Simulation summary

- Ti substituting for Al at the NiAl(110)/Ta-terminated WC-type TaN(0001) coincidence interface, one impurity atom per 1.51 nm², near-coincidence match of 13:20 surface cells, in-plane rotation 16.1°, misfit accommodated by straining TaN 1.5% and -0.6%: DFT-PBEsol (remark: the same calculation in r2SCAN missed its lab check; an idealized interface, with no sites tried inside the TaN; the conductor would break within itself first) change in Griffith work of interfacial separation per solute atom (Rice-Wang, negative if embrittling), solute on the NiAl fracture surface -0.06 eV
- Si_C near the SiO$_{2}$/4H-SiC polar-face interfaces (model 3), in 4H-SiC at a depth of 6.4 Å from its Si-face (0001) interface with SiO$_{2}$ (no. 1), 4 Si in the site's first shell: hybrid DFT (HSE06) (remark: one site in one model; one charge is only metastable; this method missed its lab check) vertical +2-to-+1 level measured from the valence band maximum of 4H-SiC 0.13 eV, Franck-Condon shift in the final state of the +2 → +1 charge transition 0.34 eV, 1D configuration coordinate offset ΔQ, charge states +2/+1 1.3 amu^½ Å
- Si(001) 2x1 (rest of the surface covered with H), reaction GeCl3* + H* → GeCl2* + HCl(g) (elimination from an adsorbed fragment; the group's Cl leaves with the other site's H) at the two atoms of one dimer (Si-GeCl3 and Si-H), calculated in a cell of 2.36 square nanometers: rev-vdW-DF2//r²SCAN+rVV10 (remark: not checked against measurements) reaction energy, separated-product limit, at the best site found 1.95 eV
- amorphous In-Ga-Zn oxide (In:Ga:Zn = 2:1:2), Zn atom (neighbours O at 1.87, 1.94, 1.99 and 2.23 Å; nearest metal Zn at 2.62 Å), defect-free, quenched sample 5: LAK ΔSCF on r²SCAN geometries (remark: not checked against measurements; a learned potential made the glass) XPS chemical shift ΔE$_{b}$ of the Zn 2p level relative to its mean in the defect-free film 0.27 eV